AM05 predicts that TaAlCo2Cu2 (Imm2) (remark: doubtful: it includes the strain energy of another functional's geometry) has an alloy formation enthalpy from the F-43m parent compounds TaAlCo4 and TaAlCu4 of -2.838 meV atom⁻¹.